Simulation summary

Task: estimate the RPBE//rev-vdW-DF2 result for adsorbed AlI3 on a NiAl(110) surface terminated by aluminum and nickel and already carrying 2.4 acetylacetonate ligands per square nanometer (1.64 nm² cell, acac: acetylacetonate) (remark: the same calculation in rev-vdW-DF2 missed its lab check on clean surfaces; it may split as it lands).
Answer: chemisorption or physisorption energy (negative if bound) 0.66 eV